When monoclinic Ag₂In₂SeS₃ (C2) is calculated with r²SCAN, the E_f is -0.6 eV/atom. When orthorhombic La₃Ni₃Zn (Cmcm) (face: (0 0 1)) is calculated with r²SCAN, the surface energy γ of the (001) face with its energetically favored termination is 0.80 J/m^2. When monoclinic Ho₃ONSe₂ (C2/m) is calculated with HSE (remark: 4f levels left out), the theoretical bandgap energy is 3.0 eV. When rhombohedral Sc₂B (R-3m) is calculated with r²SCAN, the magnetization M is 0.3 μ_B/atom.